Computed values

TM gives WPtAu (space group P4/nmm) an electronic density of states near the Fermi level (within about 0.2 eV) of 0.437 states/eV per atom.

v2-sregTM gives the (100) surface of SrAu2Al2 (space group I4/mmm) (6.5 Å film) an electronic density of states near the Fermi level (within about 0.2 eV) of 0.493 states/eV per atom.

DFT-LDA gives the (0001) surface of Hf6In2N (space group P-3m1) (15.3 Å film) an electronic density of states near the Fermi level (within about 0.2 eV) of 1.208 states/eV per atom.

HISS predicts that a (001) slab of UMoC$_{2}$ (space group Pnma) (16.5 Å film) has an electronic density of states near the Fermi level (within about 0.2 eV) of 0.380 states/eV per atom.

GGA-PBEsol predicts that the (11-20) surface of Ba4IrCuZn2 (space group P-6m2) (4.4 Å film) (remark: doubtful) has an electronic density of states near the Fermi level (within about 0.2 eV) of 0.743 states/eV per atom.

TASK gives Ti$_{3}$FeIr$_{2}$ (space group P4/mmm) an electronic density of states near the Fermi level (within about 0.2 eV) of 0.558 states/eV per atom.

HSE predicts that the (010) surface of La2PdGe2 (space group C2/m) (6.6 Å film) has an electronic density of states near the Fermi level (within about 0.2 eV) of 0.486 states/eV per atom.

HSE predicts that a (11$\bar{2}$0) slab of Hf$_{3}$VAl$_{2}$C$_{2}$ (space group P3m1) (4.7 Å film) has an electronic density of states near the Fermi level (within about 0.2 eV) of 0.524 states/eV per atom.

r2SCAN+D3(BJ) predicts that a two-dimensional crystal of Ta$_{3}$CSe$_{3}$ (space group R$\bar{3}$) (2 layers) has an electronic density of states near the Fermi level (within about 0.2 eV) of 0.398 states/eV per atom.

TM predicts that a (101) slab of PdAuAl$_{4}$ (space group P4/mmm) (13.7 Å film) has an electronic density of states near the Fermi level (within about 0.2 eV) of 0.437 states/eV per atom.

HSE predicts that NiHfAs$_{2}$ (space group P4/nmm) has an electronic density of states near the Fermi level (within about 0.2 eV) of 0.253 states/eV per atom.

HSE predicts that a film with its surfaces parallel to the (10$\bar{1}$0) planes of Ti$_{2}$ZnN (about 13 Å thick) has an electronic density of states near the Fermi level (within about 0.2 eV) of 0.397 states/eV per atom.

r²SCAN predicts that BaIrCu (space group C2/m) has an electronic density of states near the Fermi level (within about 0.2 eV) of 0.362 states/eV per atom.

r2SCAN+rVV10 predicts that a (10$\bar{1}$0) slab of Ni$_{2}$AgIn (space group P$\bar{3}$m1) (10.2 Å film) has an electronic density of states near the Fermi level (within about 0.2 eV) of 0.647 states/eV per atom.

r²SCAN predicts that a (100) slab of RuRhNi$_{2}$ (space group I$\bar{4}$m2) (5.4 Å film) has an electronic density of states near the Fermi level (within about 0.2 eV) of 1.585 states/eV per atom.

MS-B86bl predicts that a (100) slab of CaRhNiSi$_{2}$ (space group I$\bar{4}$m2) (5.9 Å film) has an electronic density of states near the Fermi level (within about 0.2 eV) of 0.510 states/eV per atom.

HSE gives Co$_{7}$Ge$_{3}$ (space group C2/m) an electronic density of states near the Fermi level (within about 0.2 eV) of 0.213 states/eV per atom, an electron spin polarization in an energy window around E$_{F}$ of 7.57 % and a largest local magnetic moment (spin contribution) of 1.796 μB.

HSE gives a (001) slab of Pd$_{2}$AsSe (space group P2$_{1}$/c) (5.7 Å film) (remark: doubtful: the average over energy may be far from the value at the Fermi level itself, and can even change the other way) an electronic density of states near the Fermi level (within about 0.2 eV) of 0.209 states/eV per atom.

HSE predicts that rock-salt GaTe has an electronic density of states near the Fermi level (within about 0.2 eV) of 0.362 states/eV per atom and an average Fermi velocity of 12.49 10⁵ m/s.

GGA-PBEsol predicts that Ti$_{2}$VC$_{3}$ (space group I4/mmm) has an electronic density of states near the Fermi level (within about 0.2 eV) of 0.350 states/eV per atom.

HISS gives Zr3PdZn2 (space group P4/mmm) an electronic density of states near the Fermi level (within about 0.2 eV) of 0.664 states/eV per atom.

DFT-LDA gives a (100) slab of Au$_{8}$InSn$_{2}$ (space group C2/m) (14.7 Å film) (remark: doubtful) an electronic density of states near the Fermi level (within about 0.2 eV) of 0.378 states/eV per atom.

GGA-PBEsol gives a (001) slab of SrGa$_{2}$Al (space group Pnma) (11.4 Å film) (remark: doubtful) an electronic density of states near the Fermi level (within about 0.2 eV) of 0.422 states/eV per atom.

HISS predicts that Fe$_{2}$Ir$_{5}$Ni$_{2}$ (space group C2/m) (remark: not the ground state) has an electronic density of states near the Fermi level (within about 0.2 eV) of 0.422 states/eV per atom, an electron spin polarization in an energy window around E$_{F}$ of -12.78 % and a largest local magnetic moment (spin contribution) of 3.556 μB.

optPBE-vdW gives a (001) slab of CoCu$_{3}$Sn$_{6}$ (space group P2$_{1}$/c) (18.2 Å film) an electronic density of states near the Fermi level (within about 0.2 eV) of 0.478 states/eV per atom.

mBEEF predicts that LaSc2Al3 (space group P4/mmm) has an electronic density of states near the Fermi level (within about 0.2 eV) of 0.475 states/eV per atom.

r²SCAN gives a (010) slab of YbPd$_{2}$Si (space group Pnma) (10.3 Å film) (remark: doubtful) an electronic density of states near the Fermi level (within about 0.2 eV) of 2.628 states/eV per atom.

EV93 gives a (100) slab of BaScSn (space group P4/nmm) (7.4 Å film) an electronic density of states near the Fermi level (within about 0.2 eV) of 1.393 states/eV per atom.

TASK predicts that a (001) slab of RuAl$_{12}$ (space group Im$\bar{3}$) (11.2 Å film) has an electronic density of states near the Fermi level (within about 0.2 eV) of 0.290 states/eV per atom.

GGA-PBEsol gives ScTe$_{2}$ (space group Immm) an electronic density of states near the Fermi level (within about 0.2 eV) of 0.351 states/eV per atom, a G$_{VRH}$ of 33.44 GPa, a Hill Young's modulus E$_{H}$ of 84.11 GPa, a Poisson's ratio (Hill) of 0.258, a longitudinal sound velocity v$_{l}$ (polycrystalline) of 3.999 km s⁻¹ and a speed of sound (shear waves, polycrystal) of 2.284 km s⁻¹.

r²SCAN gives a (110) slab of MoNiP (space group Pnma) (9.2 Å film) an electronic density of states near the Fermi level (within about 0.2 eV) of 0.700 states/eV per atom.

optB88-vdW predicts that the (010) surface of ZrTaW2C4 (space group P21/m) (7.8 Å film) has an electronic density of states near the Fermi level (within about 0.2 eV) of 0.433 states/eV per atom.